Simulation summary

GGA-PBEsol run on amorphous solid Ti60C15N25, liquid-quenched (remark: some light atoms bonded to each other; not fully relaxed; a learned potential made the glass) finished: shortest C–C distance = 1.42 Å, shortest C–N distance = 2.45 Å, shortest C–Ti distance = 1.92 Å, shortest N–N distance = 2.51 Å, shortest N–Ti distance = 1.91 Å, shortest Ti–Ti distance = 2.45 Å